Computed values

At the DFT-r2SCAN level, a Si dangling bond (backed by three Si) with Al in place of the Si near the interface of SiO2 on Si0.75Ge0.25(001) strained to Si (0.8 Å into the Si0.75Ge0.25 from interface 2) (remark: one site in one model; one charge is only metastable; the same calculation in HSE06 missed its lab check) shows a 0/-1 trap level above the Si0.75Ge0.25 valence band edge of 0.79 eV.

At the G0W0@ωB97X-D3(BJ)//ωB97X-D3(BJ) level, gaseous IrCp(CO)(CNMe) (name: carbonyl(cyclopentadienyl)(methyl isocyanide)iridium) (remark: not checked against measurements) shows a binding energy of occupied level 7, counted from the highest, with levels of like energy grouped of 12.6 eV, a binding energy of occupied level 8, counted from the highest, with levels of like energy grouped of 13.2 eV, a binding energy of occupied level 9, counted from the highest, with levels of like energy grouped of 13.6 eV, a binding energy of occupied level 10, counted from the highest, with levels of like energy grouped of 14.1 eV, a binding energy of occupied level 11, counted from the highest, with levels of like energy grouped of 14.4 eV and a binding energy of occupied level 12, counted from the highest, with levels of like energy grouped of 15.2 eV.

According to rev-vdW-DF2 on r2SCAN+rVV10 geometries, the reaction Si-C + CH3OH → Si-OCH3 + H-C of one molecule with one Si-C bond in amorphous SiOCN network in which 11% of the atoms are hydrogen (simulation cell Si40O40N18C10H14) (at one 1.91 Å bond picked for a low transition state, with the attacked Si bonded to 1 O and 3 C, and the leaving C to 4 Si at angles of 106°, 107° and 122° to the bond) (remark: barely checked against measurements; the glass is a bond-switching model; probably about 0.2 eV too low, to judge by coupled cluster on molecules) has an ETS (vs. free gas + empty glass) of 1.20 eV and an activation energy Ea from the lowest-energy pre-reaction state at the bond of 1.74 eV.

According to DFT-r2SCAN, Si on Hf's site near the interface of monoclinic HfO2(001) on amorphous SiO2 (5.8 Å into the monoclinic HfO2 from interface 1, at a site bonded to 7 O) (remark: one site in one model; includes a wider rearrangement of the stack; involves a charge at which the stack's own anions bond to each other; its depth differs with its charge; the same calculation in HSE06 missed its lab check) has a U_eff (q = +1) of -0.30 eV.

At the ωB97X-D3(BJ) level, gaseous Al(OH)Cl2 shows a permanent dipole moment of 1.69 D.

At the r2SCAN ΔSCF on r2SCAN+rVV10 geometries level, an O atom (bonded to C and Si, and to Cu of the surface; one of 2 alike) of intact adsorbed SiMe2(OMe)2 on pristine Cu(111) (coverage 1.14 per nm²) (remark: its lab check passed, but had no case like this; the hole is probably overscreened in this small cell) shows an O 1s core-level binding energy relative to EF (calibrated against one experimental peak) of 532.84 eV.

According to ωB97M-V/SMD//B3LYP-D4, the aqueous cleavage of the Ti-N bond of Ti(OOH)(OH)2-NHTi(OH)3 (a cluster model of titanium nitride in peroxide) by HO2⁻ (keeping its O-O bond) (3 further explicit waters, etchant at 1 mol/L, a path on which the metal first binds the new group) (remark: this method missed its lab check; the change with temperature is unreliable; the metal has fewer neighbors than in many solids, so may react far more easily than its film; the metal may hold too few waters; ωB97M-V's barriers on metals are below measured ones; forms with a further bridge, which can be much lower, were left out) has a Gibbs energy of activation at 80 °C taken as the largest increase from the reactants or any preceding minimum of 34.9 kJ/mol and a lg(k/s⁻¹) per bond from Eyring theory at 80 °C and c(etchant) = 1 mol/L of 7.7.

According to DFT-HSE06, interstitial O near the a-Al2O3/a-InGaZnO4 interface (0.5 Å into the amorphous InGaZnO4 from interface 2, bonded to 1 O + 1 Zn at charge +2, bonded to 1 Al + 2 In + 1 Zn at charge -2) (remark: one site in one model; includes a wider rearrangement of the stack; not converged with the cell's size; its depth differs with its charge; this method missed its lab check) has a U_eff (q = -1) of -0.83 eV.